compound, symmetry, case, theory, remark, isotropic hyperfine constant a_iso of ¹³⁹La [MHz], anisotropic ¹³⁹La hyperfine coupling constant b (A∥ = a + 2b) [MHz]
hexagonal La2O3, P-3m1, "Sr on La's site next to a vacancy of O, charge 0, spin 1/2, on the O site with 6 La at a mean 2.73 Å, about Cs symmetry, nucleus: La with 7 O at 2.36 to 2.72 Å, 6.18 Å from the atom with the most spin", PBEsol on HSE06 geometries, the isotropic part lacks core polarization, 14.5, 0.19